Calculated properties

Calculations on Fe3Co4Ge (P4/mmm) with PBEsol+SOC yield a net magnetization of 1.8 μB/atom. Calculations on L12 PtFe3 (Pm-3m) with PBEsol yield a net magnetization of 2.0 μB/atom. In experiments on it, the saturation moment per atom is 2.24 μB (Cu3Au type, 0 K, ordered state). With LDA, we obtain for NbFeP (F-43m) (on the lattice of NbFeAs) a net magnetization of 0.0 μB/atom. Calculations on monoclinic Co<sub>2</sub>Fe (#15) (ε_[010] = +2.4%, uniaxial) with PBEsol yield a net magnetization of 1.9 μB/atom. Calculations on rhombohedral lanthanum ferrite (-1.2% biaxial strain parallel to (0001)) with PBEsol+SOC yield a net magnetization of 0.7 μB/atom. Experimentally, unstrained LaFeO3 (orthorhombic perovskite, Pnma) has a saturation moment per atom of 0.0088 μB (single crystal, in a saturating field, weak ferromagnetic moment of canted antiferromagnet, bulk). With PBEsol+SOC, we obtain for rhombohedral RbCeS<sub>2</sub> (#166) a net magnetization of 0.2 μB/atom. Calculations on tetragonal VGeO<sub>4</sub> (#82) (ε_[001] = -1%, uniaxial) with HSE06 yield a net magnetization of 0.2 μB/atom. With r2SCAN+rVV10, we obtain for orthorhombic iron tetrafluoride (FeF<sub>4</sub>) (#65) (remark: not the ground state) a net magnetization of 0.0 μB/atom.